crystal & symmetry & theory & E$_{form}$ [eV atom⁻¹] \\
\hline
InGaAs2 & P3m1 & r2SCAN meta-GGA & -0.39 \\